Computed values

Ba<sub>4</sub>BiInO<sub>8</sub> in No. 65 by r²SCAN => ΔE(VB1–VB2) 0.14 eV
C<sub>11</sub>H<sub>14</sub>BCoF<sub>4</sub> in No. 9 by r2SCAN+rVV10 => ΔE(VB1–VB2) 0.00 eV
C8H8Cu2N8 in P21/c by r2SCAN+rVV10 => ΔE(VB1–VB2) 0.00 eV
LiO<sub>12</sub>P<sub>4</sub>Tb in No. 15 by r²SCAN => ΔE(VB1–VB2) 0.00 eV
BrCl<sub>2</sub>Fr in No. 166 by r2SCAN+rVV10 => ΔE(VB1–VB2) 0.00 eV
BeBr<sub>4</sub>InLi in No. 11 by r2SCAN+rVV10 => ΔE(VB1–VB2) 0.00 eV
C<sub>17</sub>H<sub>18</sub>N<sub>4</sub>S in No. 2 by r2SCAN+rVV10 => ΔE(VB1–VB2) 0.00 eV
Ca<sub>2</sub>Na<sub>3</sub>O<sub>6</sub>Ta in No. 12 by r²SCAN => ΔE(VB1–VB2) 0.00 eV
CaGa2As2 in R-3m by r²SCAN => ΔE(VB1–VB2) 1.34 eV
FrN<sub>2</sub>Ta in No. 227 by r²SCAN => ΔE(VB1–VB2) 0.00 eV
S<sub>4</sub>SnSr<sub>3</sub> in No. 25 by r2SCAN+rVV10 => ΔE(VB1–VB2) 2.14 eV
Ag<sub>2</sub>BaGeSe<sub>4</sub> in No. 23 by r2SCAN+rVV10 => ΔE(VB1–VB2) 1.65 eV